Simulation summary

Crystal, Symmetry, System, Functional, Result
Sc5IrPt4, P4/mmm, -, r2SCAN, unit-cell edge length a 3.294 Å; length of lattice vector c 16.10 Å
Hf3ZrS7Se, Pm, "Nb substitutional on Hf (site 2 of 3), on 1 of 6 sublattice sites", LDA, calculated highest occupied to lowest unoccupied eigenvalue gap 0.000 eV